DFT results

Within r2SCANh, Ga2 In2 P1 Sb3 [P-4m2] is found to have a calculated band gap of 0.57 eV.
As measured, Li (Im-3m) has a band gap of 0 eV (bcc, a metal, no gap). Within DFT-HSE06, bcc Li is found to have a calculated band gap of 0.00 eV.
Hg3Be5S7Se [P3m1] (+2.4% biaxial strain in the (10-10) plane) was studied in r2SCAN+D3(BJ), where its calculated band gap equals 0.45 eV.
Al4CO4 [Cmc21] (+1% uniaxial strain along [001]) was studied in DFT-PBEsol, where its calculated band gap equals 3.70 eV.
Within DFT-HSE06, Mo4 Nb1 V1 [P2_1/m] is found to have a calculated band gap of 0.00 eV.
Within LAK, O16 Se1 Sr2 Te1 V4 [C2/m] (+1.5% strain applied along the [100] axis) is found to have a calculated band gap of 1.73 eV.
Within DFT-HSE06, Sr3MgFe2O9 [P-3m1] (on the lattice of Ba3MgFe2O9) is found to have a calculated band gap of 0.93 eV.
Within DFT-r2SCAN, Al5 Co2 Ni2 Ru1 [P4mm] (-1.5% strain applied along the [001] axis) is found to have a calculated band gap of 0.00 eV.